TaRuNiCu (space group No. 47) | mBEEF | volume per atom 12.9 Å³ per atom
Ga5Al3As8 (space group Amm2) | r²SCAN | volume per atom 22.8 Å³ per atom
MgZrF6 (space group No. 12) | WC | volume per atom 15.8 Å³ per atom
Pt2S2SeTe (space group No. 6) | rVV10 | volume per atom 21.3 Å³ per atom
TaPtAl (space group Imma) | PBEsol | volume per atom 15.4 Å³ per atom
D022 NbAl3 | LDA | volume per atom 15.4 Å³ per atom
CdGePAs (space group No. 160) | PBEsol | volume per atom 24.2 Å³ per atom
KSiO2H (space group No. 63) | SevenNet-0 (machine-learned potential) (remark: doubtful: it relaxed to a cell whose proportions differ from the given one's by over 8%) | volume per atom 23.5 Å³ per atom